Computed values

formula & case & theory & r(Si-Ge), bond formed, in the product geometry [Å] \\
\hline
H-covered Ge(001)-2×1 & reaction SiHCl3(g) + H* → SiHCl2* + HCl(g) (exchange with a surface group; the two bonds swap partners) at a surface Ge atom, 2.56 nm² cell & r2SCAN+rVV10 & 2.37 \\